Compound; Symmetry; System; Method; Result
rock-salt TiN; Fm-3m; +2% biaxial strain in the (110) plane, other dimensions held; RPBE; "electronic DOS in a window of about ±0.2 eV centered on the Fermi energy 0.469 states/eV per atom; ⟨vF⟩ 6.453 10⁵ m/s; E_strained − E_unstrained 14.25 meV atom⁻¹; average in-plane stress (tensile positive) 11.49 GPa"
TiMoAl; P3m1; -; revTPSS; "electronic DOS in a window of about ±0.2 eV centered on the Fermi energy 0.747 states/eV per atom; ⟨vF⟩ 3.152 10⁵ m/s"
C2N3Nb3Ti2; No. 160; at 6 GPa; DFT (r2SCAN); electronic DOS in a window of about ±0.2 eV centered on the Fermi energy 0.361 states/eV per atom
hafnium ditelluride (HfTe2); -; 2D slab; DFT (PBEsol); electronic DOS in a window of about ±0.2 eV centered on the Fermi energy 0.303 states/eV per atom
gold indium silicide (AuInSi); No. 107; -; rev-vdW-DF2; "electronic DOS in a window of about ±0.2 eV centered on the Fermi energy 0.459 states/eV per atom; ⟨vF⟩ 9.463 10⁵ m/s"
Ni3Cu3Sn2 intermetallic; No. 38; -; DFT (PBE); electronic DOS in a window of about ±0.2 eV centered on the Fermi energy 0.543 states/eV per atom
MnFeNi; P3m1; -; DFT (PBE); "electronic DOS in a window of about ±0.2 eV centered on the Fermi energy 1.270 states/eV per atom; ⟨vF⟩ 2.799 10⁵ m/s"
AlAg intermetallic; No. 129; -; rSCAN; "electronic DOS in a window of about ±0.2 eV centered on the Fermi energy 0.239 states/eV per atom; ⟨vF⟩ 10.18 10⁵ m/s"
hafnium vanadium nickel silicide (HfVNiSi2); No. 119; -; DFT (PBEsol); electronic DOS in a window of about ±0.2 eV centered on the Fermi energy 0.948 states/eV per atom
LiTiO3; P4mm; -; DFT (PBE); electronic DOS in a window of about ±0.2 eV centered on the Fermi energy 0.525 states/eV per atom
cubic perovskite BaNbO3; No. 221; -; DFT (PBEsol); electronic DOS in a window of about ±0.2 eV centered on the Fermi energy 0.245 states/eV per atom
tantalum cobalt nickel silicide (TaCoNiSi2); No. 119; on the lattice of HfCoNiSi2; PW91; "electronic DOS in a window of about ±0.2 eV centered on the Fermi energy 0.628 states/eV per atom; spin polarization near the Fermi level -7.63 %; maximum site-projected spin moment 0.453 μ_B"